DFT results

| crystal | system | theory | remark | lowest segregation energy, referenced to a substitutional site in bulk RhAl (negative values favour segregation) [eV] |
|---|---|---|---|---|
| Mo substituting for Al at the Σ5 (310)[001] symmetric tilt grain boundary in RhAl with the CsCl structure | one segregated atom for every 0.84 nm² of boundary | DFT (r2SCAN) | not checked against measurements | -1.30 |